Simulation summary

Task: estimate the r2SCAN+rVV10 result for a single Cu adatom on the Cu_0.75Pb_0.25 surface alloy on Cu(100) (alloyed in the top layer only) (remark: this method missed its lab check on metal adatoms; the adatom is metastable, as it's lower once it enters or rearranges the surface; the added element's arrangement is assumed).
Answer: E$_{b}$ of the adatom relative to the free atom (negative = bound) -3.039 eV

Task: estimate the PBEsol result for a single Ag adatom on Si(111), with one H on each top Si atom (remark: the same calculation in r2SCAN+rVV10 missed its lab check on metal adatoms).
Answer: E$_{b}$ of the adatom relative to the free atom (negative = bound) -0.930 eV

Task: estimate the r2SCAN+rVV10 result for a single copper atom on the (0001) face of cobalt (remark: this method missed its lab check on metal adatoms).
Answer: E$_{b}$ of the adatom relative to the free atom (negative = bound) -3.377 eV

Q: What does r2SCAN+rVV10 give for a single hydrogen atom on the (110) face of tungsten (remark: not checked against measurements)?
A: The E$_{b}$ of the adatom relative to the free atom (negative = bound) is -3.219 eV.

Task: estimate the PBEsol result for a single W adatom on Ru(0001) with Sn in a quarter of its top layer (remark: the same calculation in r2SCAN+rVV10 missed its lab check on metal adatoms; the added element's arrangement is assumed).
Answer: E$_{b}$ of the adatom relative to the free atom (negative = bound) -7.083 eV

Task: estimate the PBEsol result for a single Pd adatom on a pseudomorphic Pd monolayer on Mo(110) (remark: the same calculation in r2SCAN+rVV10 missed its lab check on metal adatoms; the added element's arrangement is assumed).
Answer: E$_{b}$ of the adatom relative to the free atom (negative = bound) -3.362 eV

Task: estimate the r2SCAN+rVV10 result for one Ru adatom on pristine θ-TaN(0001) with Ta termination (remark: this method missed its lab check on metal adatoms; the program warned about an electronic state; the slab's magnetism may be an artefact).
Answer: E$_{b}$ of the adatom relative to the free atom (negative = bound) -6.984 eV

Q: What does PBEsol give for a Cu monomer on bare InP(110) (remark: the same calculation in r2SCAN+rVV10 missed its lab check on metal adatoms)?
A: The E$_{b}$ of the adatom relative to the free atom (negative = bound) is -2.676 eV.

Task: estimate the r2SCAN+rVV10 result for a single cobalt atom on the (100) face of rhodium (remark: this method missed its lab check on metal adatoms; the program warned about an electronic state).
Answer: E$_{b}$ of the adatom relative to the free atom (negative = bound) -4.488 eV

Task: estimate the r2SCAN+rVV10 result for a single Ni adatom on Ni(100) (remark: this method missed its lab check on metal adatoms).
Answer: E$_{b}$ of the adatom relative to the free atom (negative = bound) -4.167 eV

Q: What does RPBE give for a single iridium atom on the (111) face of aluminum (remark: the same calculation in r2SCAN+rVV10 missed its lab check on metal adatoms; the adatom is metastable, as it's lower once it enters or rearranges the surface)?
A: The E$_{b}$ of the adatom relative to the free atom (negative = bound) is -6.231 eV.

Q: What does PBEsol give for a single Ru adatom on the Ta(110) surface alloy with 25 at.% Si in the outermost layer (remark: the same calculation in r2SCAN+rVV10 missed its lab check on metal adatoms; the added element's arrangement is assumed)?
A: The E$_{b}$ of the adatom relative to the free atom (negative = bound) is -7.929 eV.